[PBEsol] MnFe2CoNi8 (space group C2/m): electronic DOS in a window of about ±0.4 eV centered on the Fermi energy = 0.865 states/eV per atom, spin polarization near EF = -41.36 %, largest atomic spin magnetic moment = 3.086 μB
[WC] TiNb7N8 (space group P2/m): electronic DOS in a window of about ±0.4 eV centered on the Fermi energy = 0.434 states/eV per atom
[PBEsol] Ta5Ge3 (space group I4/mcm): electronic DOS in a window of about ±0.4 eV centered on the Fermi energy = 0.382 states/eV per atom
[PBE+U] Re3MoO12 (space group P4/mmm): electronic DOS in a window of about ±0.4 eV centered on the Fermi energy = 0.197 states/eV per atom
[WC] Ag5InBiO6 (space group P312): electronic DOS in a window of about ±0.4 eV centered on the Fermi energy = 0.166 states/eV per atom
[r2SCAN] LaRu4P12 (space group Im-3), -0.5% strain applied along the [001] axis: electronic DOS in a window of about ±0.4 eV centered on the Fermi energy = 0.204 states/eV per atom, elastic strain energy = 0.313 meV per atom, uniaxial stress σ (positive in tension) = -1.317 GPa
[PW91] NbSi3C2Ge2 (space group P3m1), P = 4 GPa: electronic DOS in a window of about ±0.4 eV centered on the Fermi energy = 0.370 states/eV per atom
[r2SCAN] TiTaNb2Co8 (space group R3m), +1.5% equibiaxial strain in (0001): electronic DOS in a window of about ±0.4 eV centered on the Fermi energy = 1.390 states/eV per atom, elastic strain energy = 7.818 meV per atom, average of the two in-plane principal stresses (tension taken as positive) = 6.921 GPa
[rev-vdW-DF2] NiO (space group P4/nmm): electronic DOS in a window of about ±0.4 eV centered on the Fermi energy = 0.864 states/eV per atom, highest Γ-point phonon frequency of the simulation cell = 607.5 cm^-1
[rev-vdW-DF2] TaNbMo2S8 (space group Imm2), under biaxial strain of +2% in the (010) plane, other dimensions fixed (remark: doubtful): electronic DOS in a window of about ±0.4 eV centered on the Fermi energy = 0.350 states/eV per atom
[PBE] CrTiCN (space group Cm), uniaxially strained by +3.6% along [010], zero transverse strain: electronic DOS in a window of about ±0.4 eV centered on the Fermi energy = 0.292 states/eV per atom, largest atomic spin magnetic moment = 2.007 μB, elastic strain energy = 18.28 meV per atom, uniaxial stress σ (positive in tension) = 17.11 GPa
[WC] Y3Al2 (space group P4_2/mnm): electronic DOS in a window of about ±0.4 eV centered on the Fermi energy = 1.204 states/eV per atom
[r2SCAN] VW4Ge3Si7 (space group Cm): electronic DOS in a window of about ±0.4 eV centered on the Fermi energy = 0.227 states/eV per atom
[AM05] B6NSb5 (space group P3m1): electronic DOS in a window of about ±0.4 eV centered on the Fermi energy = 0.102 states/eV per atom
[PBE] V2CoNiSi8 (space group R3m), +2% equibiaxial strain in (0001): electronic DOS in a window of about ±0.4 eV centered on the Fermi energy = 0.488 states/eV per atom, elastic strain energy = 10.25 meV per atom, average of the two in-plane principal stresses (tension taken as positive) = 5.549 GPa
[PBE+U] ZnCuRh4O8 (space group F-43m): electronic DOS in a window of about ±0.4 eV centered on the Fermi energy = 0.381 states/eV per atom